Calculated properties

| formula | symmetry | case | theory | remark | substitution energy E$_{sub}$ [eV] |
|---|---|---|---|---|---|
| CaSeO3 | P21/c | P substituting for O (site 2 of 3), 1 in 24 | LDA | doubtful: it includes the strain energy of another functional's geometry | 6.18 |
| TaMoN | P4/nmm, tetragonal | Pb dopant on a Ta site, 1/8 substitution | r2SCAN+SOC | - | 6.25 |
| InAl$_2$C | P6$_3$/mmc, hexagonal | Zn dopant on an In site, 1/8 substitution | HSE06 | - | 0.14 |
| C15 ScIr2 | Fd-3m | Nb substituting for Sc, 1 in 8 | PET-MAD-S 1.6 (machine-learned potential) | - | 1.60 |
| Zn6SSe5 | Pmm2 | Cd substituting for Zn (site 3 of 4), 1 in 24 | HSE06 | - | 0.36 |
| LaPtGe$_3$ | I4mm, tetragonal | Nd dopant on a La site, 1/5 substitution | PET-OMat-S (machine-learned potential) | - | 0.43 |
| cubic dimagnesium germanide | - | Br dopant on a Ge site, 1/16 substitution | r2SCAN+D3(BJ) | - | 1.72 |
| V8W | I4/mmm | Cr substituting for V (14-fold site), 1 in 24 | BEEF-vdW | doubtful: it includes the strain energy of another functional's geometry | -0.05 |
| CdB$_2$GeO$_6$ | R$\bar{3}$, rhombohedral | Sb dopant on a Cd site, 1/4 substitution | HSE06 | doubtful: it includes the strain energy of another functional's geometry | 4.15 |
| RhPt$_3$ | I4/mmm, tetragonal | Fe dopant on a Rh site, 1/8 substitution | HSE06 | doubtful | -4.39 |
| Nb$_4$MoSi$_3$ | C2/c, monoclinic | W dopant on a Mo site, 1/4 substitution | PBEsol | - | 0.23 |
| α-SnO | P4/nmm | Si substituting for Sn, 1 in 16 | PET-OMAD-S (machine-learned potential) | doubtful: it includes the strain energy of another functional's geometry | 0.03 |